Relaxed structures from a DFT study of a Ge dangling bond (backed by three Ge) near the interface of GeO2 on Ge(001)

They can include metastable forms and reference structures, such as a clean host or a free molecule. Learned potentials proposed many of the starting structures, and made any amorphous part.

A reaction's end (Ge124H8NO63, net moment 1 μB), relaxed in r2SCAN:
196
Lattice="11.3532 0 0 0 11.3532 0 0.4811 -0.3806 28.5721" pbc="T T T"
O 5.006 4.831 0.109
H 4.344 9.284 0.055
O 5.784 0.594 0.572
O 3.162 2.829 0.82
O 8.577 8.228 0.79
H 11.144 5.428 1.012
Ge 7.213 1.369 1.311
Ge 2.034 7.432 1.296
Ge 9.761 9.471 1.316
Ge 1.971 1.65 1.439
Ge 4.283 4.027 1.513
Ge 10.184 4.36 1.532
Ge 3.865 9.167 1.483
Ge 7.454 7.109 1.662
Ge 8.603 11.188 2.649
Ge 0.198 8.398 2.659
Ge 3.057 11.178 2.701
Ge 0.184 2.751 2.755
Ge 5.921 2.79 2.829
Ge 2.95 5.631 2.752
Ge 5.737 8.355 2.855
Ge 8.748 5.597 3.029
Ge 10.074 1.263 4.086
Ge 1.528 9.88 4.148
Ge 4.495 1.254 4.154
Ge 1.557 4.195 4.194
Ge 7.191 9.857 4.17
Ge 7.265 4.169 4.316
Ge 4.402 6.907 4.277
Ge 10.225 7.047 4.267
Ge 3.029 2.724 5.53
Ge 8.714 2.691 5.599
Ge 2.967 8.422 5.579
Ge 8.686 8.458 5.567
Ge 0.119 11.258 5.588
Ge 5.82 5.547 5.713
Ge 0.209 5.583 5.684
Ge 5.859 11.254 5.657
Ge 1.579 1.333 6.965
Ge 10.111 4.139 7.028
Ge 7.284 7.026 7.008
Ge 4.408 9.82 7.015
Ge 10.076 9.847 7.042
Ge 7.293 1.31 7.053
Ge 4.403 4.101 7.064
Ge 1.616 7.002 7.074
Ge 2.986 -0.092 8.394
Ge 0.193 2.737 8.434
Ge 8.68 5.581 8.41
Ge 0.153 8.41 8.444
Ge 5.855 8.419 8.434
Ge 8.688 -0.095 8.487
Ge 5.854 2.71 8.459
Ge 3.02 5.563 8.484
Ge 4.399 1.3 9.845
Ge 7.274 4.17 9.833
Ge 1.6 9.832 9.828
Ge 10.141 1.325 9.873
Ge 1.585 4.14 9.895
Ge 4.474 6.984 9.872
Ge 10.081 6.984 9.86
Ge 7.245 9.842 9.886
Ge 8.714 2.785 11.239
Ge 3.048 8.442 11.244
Ge 0.21 -0.122 11.263
Ge 5.785 -0.106 11.281
Ge 3.018 2.709 11.306
Ge 5.862 5.537 11.289
Ge 11.502 5.572 11.28
Ge 8.667 8.408 11.285
Ge 7.21 1.402 12.578
Ge 1.624 7.011 12.614
Ge 1.657 1.225 12.736
Ge 4.433 4.138 12.73
Ge 10.102 4.162 12.738
Ge 7.244 6.977 12.704
Ge 10.132 9.83 12.666
Ge 4.394 9.852 12.772
Ge 8.621 -0.032 13.902
Ge 11.568 2.663 14.056
Ge 5.891 2.755 14.15
Ge 2.978 5.59 14.072
Ge 8.705 5.646 14.146
Ge 0.281 8.428 14.063
Ge 5.777 8.36 14.122
Ge 3.057 -0.101 14.337
Ge 7.356 9.789 15.303
Ge 10.052 1.265 15.378
Ge 1.641 4.077 15.449
Ge 10.272 6.981 15.473
Ge 7.253 4.25 15.555
Ge 4.257 7.032 15.603
Ge 1.542 9.79 15.741
Ge 4.972 1.496 16.083
Ge 9.218 8.87 16.552
Ge 8.966 2.979 16.738
Ge 10.865 10.767 16.731
Ge 11.413 5.288 16.824
Ge 5.594 5.506 16.922
H 5.997 2.256 17.035
Ge 3.328 3.094 16.962
Ge 6.127 10.822 17.085
O 10.121 4.177 17.293
Ge 2.842 8.317 17.289
O 4.312 4.46 17.578
O 8.476 8.413 18.096
H 0.653 5.682 18.152
O 6.303 6.451 18.248
H 7.915 0.587 18.343
O 8.536 2.28 18.316
O 10.828 0.168 18.351
O 2.463 2.513 18.401
Ge 4.559 9.579 18.43
N 7.244 -0.164 18.472
O 2.054 7.354 18.634
O 3.904 11.031 19.227
H 6.778 -0.017 19.363
O 10.667 7.342 19.541
O 6.687 3.902 19.557
Ge 9.178 8.282 19.677
O 5.351 8.675 19.746
O 1.054 9.66 19.682
Ge 8.229 3.085 19.826
Ge 6.287 7.2 19.829
Ge 0.944 7.925 19.879
Ge 11.041 10.74 19.89
Ge 2.563 2.948 20.085
O 9.571 4.097 20.265
O 3.804 4.142 20.353
O 9.64 9.812 20.409
O 1.07 3.732 20.499
O 7.882 7.491 20.523
Ge 5.47 4.375 20.752
Ge 3.933 0.19 20.886
O 11.482 0.659 20.963
O 5.618 6.09 21.024
O 2.834 1.524 21.058
O 8.013 1.871 21.069
O 5.585 0.658 21.259
Ge 10.921 3.89 21.36
O 1.305 7.543 21.549
O 3.48 10.199 21.891
Ge 6.572 1.854 22.068
O 5.878 3.458 22.188
O 10.915 5.379 22.222
Ge 11.2 1.044 22.639
O 10.609 2.682 22.574
O 5.69 8.395 22.594
Ge 0.452 6.714 22.85
O 10.031 -0.078 23.233
Ge 4.415 9.478 23.172
O 3.367 2.809 23.581
O 10.466 7.566 23.647
O 1.25 0.948 23.679
O 7.031 1.444 23.682
O 7.719 6.425 23.737
Ge 6.127 7.174 23.802
H 3.899 3.504 23.987
O 4.687 6.137 24.006
O 1.713 6.244 23.973
O 3.227 8.62 24.119
O 5.027 10.823 24.111
Ge 6.57 0.058 24.634
Ge 2.069 2.208 24.576
Ge 9.252 6.736 24.638
Ge 3.207 6.939 24.597
O 7.926 10.305 24.655
Ge 9.526 -0.316 24.897
O 0.955 3.52 24.854
O 10.041 5.258 25.152
O 6.034 8.247 25.199
O 10.505 9.766 25.56
H 9.509 0.953 25.725
O 2.78 1.498 26.006
Ge 11.251 4.306 25.985
O 8.747 7.647 26.06
O 6.415 0.673 26.266
O 3.119 6.744 26.334
O 1.719 10.15 26.502
Ge 7.102 8.028 26.552
O 10.393 3.005 26.802
O 11.801 7.705 26.936
Ge 11.534 9.426 26.901
Ge 2.652 0.142 27.081
O 0.91 5.08 27.197
O 6.399 6.616 27.296
Ge 1.747 6.621 27.447
O 6.916 9.471 27.524
O 4.202 10.779 27.464
Ge 5.94 10.951 27.551
O 8.119 4.349 27.653
Ge 9.36 3.226 28.214
Ge 6.954 5.411 28.445
O 10.807 9.917 28.42
O 1.776 0.654 28.505
O 8.612 1.65 28.514

A reaction's end (Ge124H8NO63, net moment 1 μB), relaxed in r2SCAN under constraints:
196
Lattice="11.3532 0 0 0 11.3532 0 0.4811 -0.3806 28.5721" pbc="T T T"
O 5.001 4.837 0.109
H 4.342 9.287 0.061
O 5.783 0.591 0.576
O 3.158 2.83 0.822
O 8.572 8.23 0.791
H 11.14 5.431 1.017
Ge 7.21 1.372 1.313
Ge 2.029 7.438 1.296
Ge 9.756 9.474 1.315
Ge 1.968 1.652 1.442
Ge 4.278 4.032 1.513
Ge 10.179 4.363 1.535
Ge 3.86 9.17 1.489
Ge 7.447 7.112 1.662
Ge 0.191 8.399 2.66
Ge 3.05 11.181 2.707
Ge 8.598 11.19 2.651
Ge 0.178 2.752 2.757
Ge 5.915 2.792 2.83
Ge 2.942 5.634 2.752
Ge 5.731 8.356 2.86
Ge 8.74 5.598 3.03
Ge 10.067 1.264 4.089
Ge 4.488 1.258 4.158
Ge 1.55 4.197 4.196
Ge 1.519 9.881 4.151
Ge 7.184 9.86 4.174
Ge 7.257 4.17 4.319
Ge 4.394 6.908 4.281
Ge 10.215 7.049 4.27
Ge 3.02 2.725 5.535
Ge 8.706 2.69 5.603
Ge 2.957 8.422 5.582
Ge 8.676 8.459 5.572
Ge 0.109 11.256 5.592
Ge 5.811 5.545 5.716
Ge 0.2 5.584 5.687
Ge 5.85 11.256 5.661
Ge 1.568 1.333 6.969
Ge 10.101 4.139 7.032
Ge 7.271 7.027 7.013
Ge 4.396 9.822 7.018
Ge 10.065 9.846 7.048
Ge 7.284 1.309 7.061
Ge 4.394 4.1 7.07
Ge 1.604 7.004 7.078
Ge 2.974 -0.092 8.398
Ge 0.18 2.734 8.438
Ge 8.668 5.581 8.413
Ge 5.838 8.419 8.439
Ge 8.675 -0.1 8.496
Ge 5.845 2.71 8.467
Ge 3.008 5.562 8.487
Ge 0.142 8.41 8.452
Ge 7.263 4.175 9.841
Ge 1.585 9.835 9.834
Ge 4.39 1.295 9.851
Ge 10.125 1.323 9.879
Ge 1.575 4.137 9.896
Ge 4.452 6.987 9.879
Ge 10.068 6.981 9.865
Ge 7.231 9.832 9.895
Ge 8.698 2.784 11.248
Ge 0.192 -0.121 11.272
Ge 5.769 -0.117 11.29
Ge 3.015 2.714 11.307
Ge 5.85 5.55 11.294
Ge 11.488 5.564 11.28
Ge 3.023 8.439 11.255
Ge 8.652 8.399 11.297
Ge 7.195 1.394 12.582
Ge 1.59 7.009 12.623
Ge 1.627 1.245 12.723
Ge 4.426 4.149 12.732
Ge 10.096 4.156 12.741
Ge 7.227 6.976 12.728
Ge 10.112 9.827 12.673
Ge 4.377 9.834 12.779
Ge 8.612 -0.029 13.908
Ge 11.567 2.678 14.076
Ge 2.967 5.598 14.068
Ge 11.581 8.405 14.084
Ge 5.844 2.717 14.154
Ge 8.676 5.607 14.153
Ge 5.771 8.366 14.161
Ge 2.998 -0.117 14.296
Ge 7.33 9.836 15.339
Ge 10.061 1.257 15.384
Ge 1.64 4.106 15.469
Ge 10.208 6.974 15.512
Ge 7.245 4.184 15.562
Ge 4.248 7.009 15.624
Ge 4.549 1.25 15.689
Ge 1.529 9.761 15.719
Ge 9.188 8.908 16.575
Ge 10.872 10.758 16.728
Ge 8.976 2.949 16.762
Ge 11.395 5.302 16.843
Ge 3.335 3.025 16.911
Ge 5.619 5.456 16.893
Ge 5.979 10.987 16.966
O 10.1 4.185 17.281
Ge 2.843 8.319 17.288
O 4.472 4.251 17.54
H 0.626 5.663 18.183
O 6.375 6.404 18.195
O 8.436 8.676 18.168
H 7.752 0.697 18.333
O 10.767 0.121 18.366
O 8.605 2.269 18.361
O 2.503 2.453 18.372
Ge 4.566 9.616 18.382
N 6.91 0.144 18.459
O 2.045 7.335 18.61
H 6.324 0.615 19.139
O 3.936 11.051 19.232
O 10.649 7.391 19.441
O 6.705 3.883 19.551
O 1.098 9.667 19.633
Ge 9.172 8.338 19.708
O 5.352 8.646 19.652
Ge 6.308 7.192 19.762
Ge 0.93 7.934 19.837
Ge 8.256 3.097 19.851
Ge 11.081 10.73 19.907
Ge 2.573 2.938 20.046
H 7.347 10.282 20.146
O 3.816 4.129 20.311
O 9.587 4.128 20.27
O 1.076 3.741 20.419
O 7.902 7.439 20.483
O 9.754 9.77 20.547
Ge 5.477 4.384 20.725
Ge 3.934 0.212 20.891
O 11.525 0.663 20.96
O 2.81 1.529 21.049
O 5.599 6.105 20.953
O 8.03 1.914 21.119
O 5.558 0.763 21.256
Ge 10.958 3.904 21.334
O 1.272 7.577 21.517
O 3.502 10.211 21.887
Ge 6.572 1.911 22.093
O 5.889 3.524 22.194
O 10.953 5.388 22.202
Ge 11.237 1.055 22.635
O 10.671 2.7 22.557
O 5.701 8.401 22.583
Ge 0.459 6.738 22.834
O 10.05 -0.043 23.234
Ge 4.435 9.491 23.169
O 3.387 2.817 23.587
O 10.468 7.572 23.641
O 1.277 0.952 23.689
O 7.011 1.495 23.71
O 7.727 6.432 23.733
Ge 6.138 7.186 23.797
O 1.729 6.271 23.947
H 3.908 3.527 23.981
O 4.696 6.152 24.003
O 3.245 8.64 24.121
O 5.043 10.84 24.1
Ge 6.578 0.086 24.638
Ge 2.089 2.217 24.584
Ge 9.26 6.74 24.635
Ge 3.216 6.958 24.591
O 7.938 10.339 24.643
Ge 9.54 -0.29 24.894
O 0.974 3.528 24.866
O 10.051 5.261 25.143
O 6.05 8.262 25.192
O 10.503 9.779 25.557
H 9.525 0.972 25.731
O 2.796 1.507 26.015
Ge 11.256 4.311 25.987
O 8.756 7.649 26.059
O 6.417 0.679 26.277
O 3.118 6.751 26.326
O 1.718 10.161 26.498
Ge 7.11 8.031 26.551
O 10.394 3.012 26.803
O 11.802 7.715 26.927
Ge 11.532 9.436 26.897
Ge 2.657 0.145 27.082
O 0.907 5.091 27.201
O 6.401 6.617 27.287
Ge 1.747 6.632 27.443
O 6.922 9.471 27.526
O 4.204 10.772 27.462
Ge 5.942 10.948 27.554
O 8.115 4.351 27.653
Ge 9.358 3.231 28.214
Ge 6.949 5.414 28.442
O 10.804 9.919 28.419
O 1.778 0.652 28.508
O 8.61 1.654 28.517

A reaction's end (Ge124H8NO63, net moment 1 μB), relaxed in r2SCAN:
196
Lattice="11.3532 0 0 0 11.3532 0 0.4811 -0.3806 28.5721" pbc="T T T"
O 5.041 4.79 0.116
H 4.341 9.287 0.064
O 5.764 0.618 0.564
O 3.167 2.833 0.821
O 8.585 8.236 0.796
H 11.148 5.43 1.016
Ge 7.198 1.379 1.315
Ge 2.031 7.444 1.318
Ge 9.762 9.483 1.326
Ge 1.977 1.656 1.443
Ge 4.288 4.024 1.525
Ge 10.191 4.365 1.546
Ge 3.871 9.173 1.495
Ge 7.467 7.117 1.675
Ge 0.199 8.413 2.676
Ge 3.065 11.187 2.708
Ge 8.602 11.2 2.652
Ge 0.195 2.755 2.763
Ge 2.96 5.638 2.757
Ge 5.922 2.793 2.85
Ge 5.748 8.362 2.863
Ge 8.76 5.605 3.042
Ge 10.084 1.268 4.09
Ge 4.503 1.255 4.171
Ge 1.572 4.199 4.202
Ge 1.541 9.893 4.157
Ge 7.202 9.863 4.181
Ge 7.279 4.174 4.326
Ge 4.419 6.911 4.281
Ge 10.236 7.053 4.283
Ge 3.043 2.73 5.544
Ge 8.734 2.697 5.604
Ge 2.987 8.431 5.576
Ge 8.7 8.467 5.581
Ge 0.132 11.267 5.596
Ge 0.23 5.591 5.695
Ge 5.838 5.553 5.72
Ge 5.875 11.259 5.67
Ge 1.595 1.339 6.977
Ge 10.133 4.142 7.036
Ge 7.3 7.031 7.021
Ge 4.426 9.821 7.025
Ge 7.318 1.314 7.06
Ge 4.425 4.106 7.073
Ge 1.645 7.016 7.072
Ge 10.097 9.853 7.052
Ge 3.006 -0.089 8.402
Ge 0.216 2.744 8.449
Ge 8.707 5.588 8.416
Ge 0.187 8.419 8.446
Ge 8.712 -0.09 8.498
Ge 5.882 2.714 8.462
Ge 3.044 5.576 8.482
Ge 5.873 8.424 8.45
Ge 4.432 1.299 9.846
Ge 7.303 4.175 9.837
Ge 1.622 9.841 9.844
Ge 10.168 1.325 9.888
Ge 1.619 4.157 9.894
Ge 4.485 6.991 9.889
Ge 10.124 6.987 9.854
Ge 7.276 9.841 9.897
Ge 8.745 2.791 11.248
Ge 0.24 -0.112 11.291
Ge 5.807 -0.115 11.289
Ge 3.061 2.727 11.291
Ge 5.896 5.549 11.289
Ge 11.539 5.581 11.283
Ge 3.059 8.446 11.268
Ge 8.721 8.411 11.28
Ge 7.245 1.39 12.575
Ge 1.629 7.02 12.648
Ge 1.693 1.267 12.721
Ge 4.472 4.148 12.731
Ge 10.152 4.162 12.736
Ge 7.3 6.981 12.684
Ge 10.17 9.823 12.694
Ge 4.426 9.837 12.788
Ge 8.662 -0.023 13.911
Ge 0.271 2.688 14.074
Ge 5.918 2.726 14.148
Ge 3.032 5.61 14.07
Ge 8.726 5.62 14.127
Ge 5.835 8.335 14.118
Ge 0.291 8.425 14.138
Ge 3.027 -0.13 14.309
Ge 7.368 9.817 15.309
Ge 10.129 1.252 15.383
Ge 1.68 4.135 15.467
Ge 10.233 6.965 15.526
Ge 7.317 4.202 15.55
Ge 4.301 7.041 15.614
Ge 4.582 1.288 15.674
Ge 1.637 9.728 15.811
Ge 9.23 8.921 16.581
Ge 9.04 2.954 16.748
Ge 10.943 10.753 16.733
Ge 3.372 3.054 16.911
Ge 11.425 5.302 16.864
Ge 5.663 5.465 16.854
Ge 5.853 10.869 16.874
O 10.202 4.113 17.373
Ge 2.7 8.025 17.394
O 4.524 4.266 17.544
H 0.682 5.763 18.169
O 6.433 6.406 18.166
O 8.479 8.808 18.218
H 7.62 0.835 18.309
O 8.492 2.251 18.313
Ge 4.438 9.479 18.333
N 6.991 0.018 18.44
O 10.695 0.112 18.371
O 2.55 2.424 18.354
H 7.57 10.542 18.619
O 2.161 7.271 19.052
O 3.934 10.987 19.171
H 6.432 0.194 19.281
O 6.687 3.884 19.534
O 10.669 7.405 19.556
O 5.516 8.73 19.57
Ge 6.316 7.183 19.73
Ge 9.191 8.327 19.75
O 1.023 9.698 19.705
Ge 8.231 3.089 19.83
Ge 11.002 10.759 19.932
Ge 2.558 2.892 20.033
Ge 0.931 7.976 20.049
O 3.771 4.11 20.32
O 9.559 4.106 20.271
O 1.028 3.638 20.374
O 7.896 7.433 20.481
O 9.628 9.834 20.553
Ge 5.44 4.375 20.688
Ge 3.918 0.144 20.829
O 5.557 6.102 20.897
O 11.417 0.716 20.971
O 2.809 1.469 21.018
O 5.569 0.691 21.15
O 7.996 1.867 21.062
Ge 10.949 3.904 21.323
O 1.145 7.81 21.774
O 3.501 10.141 21.831
Ge 6.532 1.865 22.036
O 5.851 3.477 22.141
O 11.027 5.442 22.082
O 10.642 2.752 22.592
O 5.666 8.346 22.603
Ge 11.18 1.091 22.658
Ge 0.388 6.753 22.942
Ge 4.395 9.448 23.156
O 9.995 0 23.271
O 3.354 2.814 23.559
O 1.245 0.961 23.674
O 6.958 1.454 23.656
O 10.347 7.524 23.698
O 7.648 6.36 23.803
Ge 6.077 7.148 23.844
H 3.878 3.526 23.947
O 4.628 6.124 24.035
O 1.649 6.255 24.055
O 3.203 8.62 24.122
O 5.003 10.819 24.054
Ge 6.531 0.06 24.615
Ge 2.074 2.21 24.576
Ge 3.162 6.948 24.636
O 7.895 10.317 24.635
Ge 9.176 6.68 24.705
Ge 9.489 -0.303 24.924
O 0.968 3.521 24.884
O 10.029 5.213 25.141
O 5.999 8.245 25.222
O 10.456 9.759 25.569
H 9.45 0.938 25.79
O 2.8 1.495 25.994
Ge 11.249 4.295 26.008
O 8.694 7.605 26.118
O 6.369 0.672 26.246
O 3.103 6.777 26.374
O 1.676 10.187 26.476
Ge 7.051 8.023 26.591
O 10.399 2.993 26.827
O 11.785 7.722 26.943
Ge 11.507 9.442 26.903
Ge 2.638 0.148 27.078
O 0.889 5.098 27.212
O 6.342 6.624 27.348
Ge 1.724 6.64 27.478
O 6.902 9.489 27.528
O 4.179 10.761 27.457
O 8.147 4.391 27.648
Ge 5.915 10.962 27.55
Ge 9.357 3.24 28.23
O 10.8 9.936 28.428
O 1.775 0.666 28.506
O 8.58 1.675 28.515
Ge 6.958 5.413 28.466

A reaction's end (Ge124H8NO63, net moment 1 μB), relaxed in r2SCAN:
196
Lattice="11.3532 0 0 0 11.3532 0 0.4811 -0.3806 28.5721" pbc="T T T"
O 5.04 4.793 0.117
H 4.339 9.292 0.066
O 5.763 0.623 0.565
O 3.165 2.838 0.822
O 8.583 8.24 0.797
H 11.145 5.436 1.018
Ge 7.196 1.384 1.317
Ge 2.03 7.449 1.32
Ge 9.76 9.488 1.328
Ge 1.975 1.661 1.443
Ge 4.287 4.028 1.526
Ge 10.188 4.37 1.548
Ge 3.869 9.178 1.497
Ge 7.465 7.122 1.677
Ge 0.198 8.418 2.677
Ge 3.063 11.192 2.708
Ge 8.6 11.206 2.654
Ge 0.193 2.76 2.764
Ge 2.958 5.642 2.758
Ge 5.92 2.798 2.851
Ge 5.747 8.367 2.864
Ge 8.758 5.61 3.043
Ge 10.082 1.273 4.091
Ge 4.501 1.26 4.172
Ge 1.57 4.205 4.203
Ge 1.538 9.898 4.158
Ge 7.2 9.869 4.182
Ge 7.277 4.179 4.327
Ge 4.417 6.916 4.282
Ge 10.234 7.058 4.284
Ge 3.041 2.735 5.545
Ge 8.732 2.702 5.605
Ge 2.985 8.437 5.576
Ge 8.697 8.472 5.582
Ge 0.129 11.272 5.597
Ge 0.228 5.596 5.696
Ge 5.835 5.558 5.721
Ge 5.873 11.264 5.671
Ge 1.592 1.344 6.978
Ge 10.131 4.147 7.037
Ge 7.297 7.036 7.021
Ge 4.423 9.827 7.025
Ge 7.316 1.319 7.06
Ge 4.423 4.111 7.074
Ge 1.643 7.022 7.073
Ge 10.095 9.858 7.053
Ge 3.004 -0.083 8.403
Ge 0.213 2.749 8.45
Ge 8.705 5.593 8.416
Ge 0.184 8.424 8.447
Ge 8.71 -0.085 8.499
Ge 5.88 2.719 8.463
Ge 3.042 5.582 8.483
Ge 5.87 8.429 8.451
Ge 4.429 1.304 9.847
Ge 7.301 4.179 9.837
Ge 1.62 9.846 9.845
Ge 10.166 1.329 9.889
Ge 1.616 4.163 9.894
Ge 4.483 6.996 9.89
Ge 10.122 6.992 9.855
Ge 7.273 9.846 9.898
Ge 8.742 2.795 11.249
Ge 0.238 -0.107 11.292
Ge 5.804 -0.11 11.29
Ge 3.059 2.732 11.292
Ge 5.894 5.553 11.29
Ge 11.536 5.586 11.284
Ge 8.718 8.416 11.28
Ge 3.057 8.451 11.269
Ge 7.242 1.395 12.576
Ge 1.627 7.025 12.649
Ge 1.692 1.271 12.722
Ge 4.47 4.152 12.732
Ge 10.15 4.167 12.737
Ge 7.299 6.986 12.684
Ge 10.167 9.828 12.694
Ge 4.423 9.841 12.789
Ge 8.659 -0.019 13.911
Ge 0.268 2.691 14.074
Ge 5.914 2.73 14.149
Ge 3.03 5.614 14.07
Ge 8.724 5.624 14.127
Ge 5.832 8.338 14.117
Ge 0.287 8.429 14.138
Ge 3.023 -0.126 14.309
Ge 7.364 9.821 15.309
Ge 10.126 1.255 15.383
Ge 1.678 4.138 15.467
Ge 7.314 4.205 15.55
Ge 10.23 6.969 15.527
Ge 4.298 7.045 15.615
Ge 4.578 1.291 15.675
Ge 1.634 9.732 15.811
Ge 9.226 8.924 16.581
Ge 9.038 2.957 16.747
Ge 10.94 10.755 16.733
Ge 3.367 3.058 16.913
Ge 11.423 5.306 16.864
Ge 5.66 5.468 16.853
Ge 5.85 10.872 16.874
O 10.2 4.116 17.372
Ge 2.697 8.028 17.393
O 4.522 4.268 17.545
H 0.678 5.764 18.172
O 6.435 6.407 18.164
O 8.474 8.813 18.218
H 7.613 0.841 18.307
O 8.49 2.252 18.312
Ge 4.435 9.481 18.333
N 6.986 0.023 18.439
O 10.694 0.113 18.371
O 2.54 2.433 18.356
H 7.564 10.548 18.619
O 2.157 7.276 19.05
O 3.934 10.99 19.172
H 6.425 0.2 19.278
O 6.69 3.887 19.535
O 10.667 7.412 19.55
O 5.514 8.731 19.569
Ge 6.315 7.184 19.728
Ge 9.187 8.331 19.748
O 1.022 9.703 19.715
Ge 8.232 3.089 19.83
Ge 10.998 10.762 19.934
Ge 2.555 2.895 20.037
Ge 0.928 7.98 20.049
O 3.776 4.105 20.321
O 9.563 4.103 20.267
O 1.036 3.654 20.393
O 7.895 7.435 20.48
O 9.624 9.836 20.554
Ge 5.443 4.377 20.69
Ge 3.915 0.147 20.83
O 5.555 6.104 20.895
O 11.407 0.723 20.971
O 2.801 1.468 21.016
O 7.994 1.867 21.062
O 5.564 0.7 21.15
Ge 10.947 3.908 21.33
O 1.141 7.807 21.774
O 3.5 10.143 21.831
Ge 6.532 1.868 22.038
O 5.856 3.483 22.145
O 11.009 5.446 22.092
O 10.639 2.755 22.598
O 5.664 8.348 22.606
Ge 11.175 1.094 22.66
Ge 11.736 6.755 22.944
Ge 4.393 9.45 23.156
O 9.991 0 23.272
O 3.35 2.814 23.556
O 1.238 0.962 23.678
O 6.96 1.454 23.657
O 10.345 7.53 23.703
O 7.644 6.362 23.808
Ge 6.074 7.15 23.847
H 3.87 3.531 23.939
O 4.623 6.128 24.036
O 1.645 6.259 24.056
O 3.2 8.624 24.124
O 5.002 10.823 24.053
Ge 6.531 0.062 24.616
Ge 2.07 2.213 24.576
Ge 3.157 6.953 24.637
O 7.893 10.318 24.639
Ge 9.174 6.683 24.708
Ge 9.487 -0.301 24.926
O 0.969 3.527 24.886
O 10.027 5.217 25.146
O 5.995 8.248 25.225
O 10.456 9.763 25.571
H 9.448 0.941 25.791
O 2.799 1.497 25.992
Ge 11.248 4.299 26.01
O 8.692 7.61 26.12
O 6.367 0.676 26.246
O 3.101 6.781 26.374
O 1.677 10.187 26.481
Ge 7.049 8.027 26.593
O 10.399 2.996 26.828
O 11.782 7.725 26.947
Ge 11.506 9.445 26.906
Ge 2.636 0.152 27.079
O 0.888 5.102 27.216
O 6.341 6.627 27.349
Ge 1.723 6.643 27.481
O 6.9 9.493 27.53
O 4.178 10.767 27.459
O 8.147 4.396 27.649
Ge 5.913 10.966 27.551
Ge 9.356 3.243 28.231
O 10.798 9.941 28.431
O 1.773 0.673 28.506
O 8.579 1.679 28.515
Ge 6.957 5.416 28.467
